Calculated properties

freestanding Hf$_{0.5}$Zr$_{0.5}$O$_{2}$ membrane with (-111) faces and 5 cation layers, derived from the monoclinic P21/c polymorph, Hf and Zr in alternate planes, with 4 × (O replaced by 2 F) on each face per 44 Å² cell; r2SCAN+rVV10 (remark: not checked against measurements); layer-averaged bond length for cation layer 1 (layer 1 at the face with the higher vacuum level): 2.103 Å; layer-averaged bond length for cation layer 2 (layer 1 at the face with the higher vacuum level): 2.135 Å; layer-averaged bond length for cation layer 3 (layer 1 at the face with the higher vacuum level): 2.134 Å; layer-averaged bond length for cation layer 4 (layer 1 at the face with the higher vacuum level): 2.132 Å; layer-averaged bond length for cation layer 5 (layer 1 at the face with the higher vacuum level): 2.105 Å